| crystal | symmetry | system | functional | remark | ionization energy [eV] | experiment |
|---|---|---|---|---|---|---|
| Sc<sub>3</sub>Sb<sub>3</sub>Se<sub>2</sub>STe<sub>6</sub> | - | nanosheet | GGA-PBE | doubtful | 3.55 | - |
| orthorhombic YIn<sub>2</sub>N<sub>3</sub>(010) | Immm | 9.7 Å film | vdW-DF-C09 | - | 4.09 | - |
| germanium (Ge) | - | (001) slab, 5.8 Å film, hydrogen-capped | LDA | - | 5.16 | - |
| rhombohedral ordered In<sub>0.6</sub>Ga<sub>0.2</sub>Al<sub>0.2</sub>As(11-20) | R3m | 8.4 Å film | GGA-PBE | - | 4.93 | - |
| rock-salt rubidium bromide(001) | - | 13.6 Å film | GGA-PBEsol | - | 5.87 | - |
| orthorhombic zirconium(IV) oxide (ZrO<sub>2</sub>) | Pnma | (010) slab, 8.0 Å film | GGA-PBEsol | - | 7.29 | - |
| monoclinic ordered Hf<sub>0.75</sub>Ti<sub>0.25</sub>Se<sub>2</sub> | C2/m | nanosheet, 1 layer | PBE+D3(BJ) | doubtful: the cell's symmetry or starting geometry may have kept it from a lower structure | 5.34 | - |
| MgTiO3 | - | As substituting for O in a sheet, 1 in 18 | WC | doubtful | 4.00 | - |
| yttrium(III) nitride (YN) | - | slab cut parallel to the (001) plane, about 15 Å thick, with La for the outermost Y | LDA | - | 2.32 | - |
| monoclinic BiSbTe<sub>3</sub> | P2<sub>1</sub>/m | nanosheet, 1 layer | HSE06@PBE | - | 5.25 | - |
| GeSiO4 | P21 | (001) surface, 14.1 Å film | HSE06@PBE | - | 9.51 | - |
| TlGaSe2 | I4/mcm | (100) surface, 3.9 Å film | HSE06@PBE | - | 5.93 | - |
| wurtzite boron monophosphide(10-10) | - | 13.8 Å film | HSE06@PBE | - | 5.31 | - |
| Ga2AlP2As | P3m1 | (11-20) surface, 5.9 Å film | GGA-PBEsol | - | 5.38 | - |
| PtPdSe2S2 | Pc | sheet, 1 layer | LDA | doubtful | 5.95 | - |
| trigonal ordered Ga<sub>0.5</sub>Al<sub>0.5</sub>P(11-20) | P3m1 | 7.8 Å film | HSE06@PBE | - | 6.15 | - |
| Ga2SeS | P-3m1 | sheet, 3 layers | r²SCAN+D3(BJ) | doubtful | 5.96 | - |
| magnesium monoxide (MgO) | - | (001) slab, 12.6 Å film | r²SCAN+rVV10 | - | 5.46 | MgO (Fm-3m): ionisation energy = 9.1 eV (UPS) |
| trigonal Ga<sub>2</sub>AlPAs<sub>2</sub>(11-20) | P3m1 | 4.0 Å film | SCAN | - | 5.73 | - |
| alpha-cristobalite SiO2 | P41212 | (001) surface, 21.1 Å film | r²SCAN | - | 8.35 | SiO2 (amorphous): ionisation energy = 9.4 eV |
| rhombohedral aluminum(III) oxide (Al<sub>2</sub>O<sub>3</sub>) | R3m | (11-20) slab, 6.0 Å film | SCAN | - | 6.94 | - |
| trigonal PtSeTe(11-20) | P3m1 | 3.9 Å film | PW91 | - | 4.28 | - |
| rock-salt LiCl | Fm-3m | (001) surface, 10.3 Å film | GGA-PBEsol | - | 7.07 | - |
| tetragonal YSc<sub>2</sub>InN<sub>4</sub>(100) | I-4m2 | 4.6 Å film | GGA-PBE | - | 3.29 | - |
| rhombohedral ordered AlSe<sub>0.5</sub>S<sub>0.5</sub> | R3m | nanosheet, 2 layers | GGA-PBEsol | doubtful | 5.77 | - |
| orthorhombic Ga<sub>2</sub>AlAs<sub>3</sub>(010) | Imm2 | 18.1 Å film | r²SCAN | - | 5.38 | - |
| cubic CsO<sub>4</sub>Cl(001) | - | 4.0 Å film | PBE0@PBE | - | 8.57 | - |
| orthorhombic ordered In<sub>0.5</sub>Sc<sub>0.5</sub>N(010) | Pna2<sub>1</sub> | 3.5 Å film | RPBE | - | 4.13 | - |
| trigonal B<sub>2</sub>PSb(11-20) | P3m1 | 8.7 Å film | HSE03 | - | 5.08 | - |
| trigonal ordered ZnS<sub>0.5</sub>Se<sub>0.5</sub>(11-20) | P3m1 | 7.8 Å film | HSE06@PBE | - | 6.72 | - |
| Sb<sub>2</sub>Se<sub>2</sub>Te | - | neutral V<sub>Se</sub> (6-fold site) in a sheet, under -1.5% of biaxial strain in its plane, 35-atom cell | GGA-PBE | doubtful | 4.84 | - |
| monoclinic PtPdTe<sub>2</sub>Se<sub>2</sub> | Pm | nanosheet, 1 layer | optB88-vdW | doubtful | 5.57 | - |